SiO$_2$(101) (α-cristobalite, 4.9 single silanols/nm²), reaction O-SiH3* + NH2 → O-SiH2* + NH3 (hydrogen abstraction by a radical; following O-H* + SiH3(NiPr2) → O-SiH3* + HNiPr2; the grafted Si is bonded to one O of the surface), 1.63 nm² surface cell
functional: rev-vdW-DF2//r2SCAN+rVV10
remark: not checked against measurements; no other adsorption site was searched
reactant adsorption energy (negative if bound): -0.46 eV

low-density amorphous InGaZnO$_4$ (4.75 g/cm³), O atom (bonded to 1 In, 1 Ga and 1 Zn at 1.84 to 2.12 Å), non-defective cell, melt-quench realization 4
functional: r²SCAN
remark: such values missed their lab check; a learned potential made the glass
¹⁷O C_Q: 4.38 MHz
asymmetry parameter of the nuclear quadrupole interaction: 0.64